We ran RPBE on Bi diffusion along the Σ11 (113)[11̄0] symmetric tilt grain boundary in fcc Ir (remark: the same calculation in r2SCAN missed its lab check) and found that its Em of the substitutional Bi–Ir vacancy pair along [11̄0] is 2.57 eV and its Em of the substitutional Bi–Ir vacancy pair along [332̄] is 3.31 eV.